Crystal	Space group	Case	Functional	Remark	Result
Ta(NMe2)5 adsorbed on GaN(0001), with NH2 on three in four of the top Ga atoms and NH3 on the rest	-	coverage 0.95 per nm², intact	r²SCAN+rVV10	the slab has an unscreened polarization field	net Bader charge on the adsorbate -0.01 e; vacuum level shift on adsorption -0.31 eV
near-interface C interstitial in nitrided SiO₂/4H-SiC on the polar faces	-	1.2 Å into the amorphous SiO2 from interface 1, the Si face, (0001), of 4H-SiC against nitrided SiO2, bonded to 1 C + 1 H at charge +2, bonded to 1 C + 1 H + 2 Si at charge -2	HISS	one site in one model; the defect moves or rebonds away from this site; the same calculation in HSE06 missed its lab check	transition level above valence band of 4H-SiC (+1/0) 1.38 eV; transition level above valence band of 4H-SiC (0/-2) 3.57 eV
clean cubic TaN(100) in a distorted geometry	-	C atom (bonded to 3 H and N; one of 10 alike) of intact adsorbed Ta(NMe2)5, θ = 0.65 nm⁻²	PBEsol ΔSCF on r²SCAN+rVV10 geometries	not checked against measurements; the thin slab distorts; the surface is metastable, as it has a lower form; partly dissociated, with a bond stretched by over 18%; the slab is probably too thin, so it may be 0.4 eV off	core-level C 1s binding-energy shift (relative to C bonded to 3 H and N in gaseous Ta(NMe2)5, after adding the adsorbate-free surface's work function) -1.25 eV
reaction HF* + O* → OH* + F* on Al/Cu-terminated θ-CuAl2(101)	-	-	harmonic transition-state theory on rev-vdW-DF2	this method missed its lab check on barriers	log10 of the forward rate constant in s⁻¹ (200 °C, per site at unit coverages) 11.4; log10 of the forward rate constant in s⁻¹ (300 °C, per site at unit coverages) 11.4; log10 of the forward rate constant in s⁻¹ (400 °C, per site at unit coverages) 11.4; log10 of the backward rate constant in s⁻¹ (300 °C, per site at unit coverages) 4.9
the aqueous cleavage of the Ga-N bond of GaF2(H2O)-NHGa(OH)2(H2O) (a cluster model of GaN) by HF2⁻	-	3 further explicit waters, etchant at 1 mol/L, a path on which the metal first binds the new group	LC-ωPBE-D3(BJ)/SMD//B3LYP-D4	this method missed its lab check; rough, as its top isn't a saddle; the metal has fewer neighbors than in many solids, so may react far more easily than its film; the metal may hold too few waters; ωB97M-V's barriers on metals are below measured ones; forms with a further bridge, which can be much lower, were left out	Gibbs energy barrier at 25 °C (largest rise from the reactants or any minimum reached first) 60.6 kJ/mol; log10 of the Eyring rate per bond in s⁻¹ (25 °C, 1 mol/L of etchant) 2.2
isolated Y adatom on the bare MgO(100) surface	-	-	r²SCAN+rVV10	-	distance to the nearest O atom (at the easiest hop's saddle) 2.58 Å; height above the clean surface's outermost atom (at the easiest hop's saddle) 2.31 Å; Bader charge (at the easiest hop's saddle) 0.19 e; magnitude of its Hirshfeld spin moment (at the easiest hop's saddle) 0.77 μB
monoclinic hafnia	-	Lu–Lu defect pair (Lu_{Hf}–Lu_{Hf}), total magnetization (μB): 1 for q = -1, 0 for q = -2, metastable minimum for q = -2	hybrid DFT (HSE06)	one charge is never the lowest (negative U); the pair isn't bound at some charges; from an extrapolated curve; such values missed their lab check	relaxation energy (charge -1, from the geometry of charge -2) 0.94 eV; Huang Rhys factor (charge -1, from the geometry of charge -2) 30
the reaction Mo(CH2CHCHCH2)3* → Mo(CH2CHCHCH2)2(CH2CHCCH2)* + H* on Mo(110) precovered with 9.1 NH per nm²	-	1.75 nm² cell	harmonic transition-state theory on rev-vdW-DF2	this method missed its lab check on clean surfaces' barriers; the layer has a lower arrangement that the search missed; any barrier to entering the layer is left out; may be too fast, as any rise to the separated fragments isn't counted	log10 of the reaction probability per collision from the gas (300 °C, if the layer doesn't block it) 0.0
selenium-doped GaSb (F-43m) with a dopant concentration of 2.7×10²⁰ atoms/cm³ (1.56% of the antimony replaced)	-	periodic dopant array, charge state q = 0, cell fixed to the undoped r2SCAN+rVV10 lattice, no SOC	DFT (r2SCAN)	not checked against measurements	energy of the conduction valley at L relative to the band edge (undoped host) 0.194 eV; change on doping in the energy of the conduction valley at L relative to the band edge 0.209 eV; energy of the conduction valley at 0.81 of the way from Γ to X relative to the band edge (undoped host) 0.558 eV
GaAl₃P₄	P4̄3m	substitutional Cu on the Al site (Cu_{Al}), ordered phase of the alloy	hybrid DFT (HSE06)	less sure for a partly filled d or f shell; this method missed its lab check	transition level above valence band (0/-1) 0.67 eV; transition level below conduction band (0/-1) 1.63 eV; transition level above valence band (-1/-2) 1.22 eV; transition level below conduction band (-1/-2) 1.09 eV
Cu_Ga near the a-SiO₂/a-InGaZnO₄ interface	-	in the amorphous InGaZnO₄, 2.8 Å away from interface 1	hybrid DFT (HSE06)	one site in one model; a metastable level; the glass itself may hold the carrier; includes a wider rearrangement of the stack	transition level above valence band of amorphous InGaZnO4 (0/-1) 0.89 eV
amorphous In-Ga-Zn oxide (In:Ga:Zn = 1:2:1)	-	O atom (neighbours Ga at 1.85 Å (which has 5 O), Ga at 1.87 Å (5 O), In at 2.11 Å (6 O)), defect-free, quenched sample 7	DFT (r2SCAN)	not checked against measurements; a learned potential made the glass	initial-state O 1s binding-energy shift (relative to its element's mean in the defect-free film) -0.72 eV
amorphous In-Ga-Zn oxide (In:Ga:Zn = 2:3:1)	-	In atom (bonded to 6 O at 2.09 to 2.30 Å), defect-free, quenched sample 8	LAK on r²SCAN geometries	such values missed their lab check, which had only other elements; a learned potential made the glass	quadrupole coupling C_Q of ¹¹⁵In -274 MHz
S on Si's site near the interface of pseudomorphic Si0.75Ge0.25 on Si(001)	-	2.1-Å depth into Si₀.₇₅Ge₀.₂₅ relative to interface 1, bonded to 4 Si atoms	TASK	one site in one model; the same calculation in HSE06 missed its lab check	effective correlation energy U (charge +1) 0.58 eV
amorphous Ta60Al15N25	-	melt-quenched, atoms at rest	LDA + Kubo-Greenwood on PBEsol geometries	the same calculation in r2SCAN missed its lab check on glasses; a learned potential made the glass	residual resistivity 198 μΩ cm
F/Cu(100) with 3.9 F atoms nm⁻² adsorbed on the originally clean surface	-	removal of one surface atom as CuF(g), lateral cell area of 1.01 nm²	r²SCAN+rVV10	not checked against measurements; an upper bound	removal energy (at the easiest site found, with any ligands taken from the surface) 4.11 eV